Calculated properties

- Si3GeN4O2 (P1, No. 1): DFT (LDA) (remark: doubtful: it includes the strain energy of another functional's geometry) heat of formation -1.85 eV atom⁻¹
- GaAlNP (P3m1, No. 156): PET-OMat-S (machine-learned potential) heat of formation -0.41 eV atom⁻¹
- AgAl5 (C2/m): DFT-r2SCAN cell parameter a 14.72 Å, length of lattice vector b 2.895 Å, lattice parameter c 4.792 Å
- Zn4Si3GeN8 (P1), C substituting for N (site 6 of 8), 1 in 16: DFT-PBEsol substitution energy E_sub 3.90 eV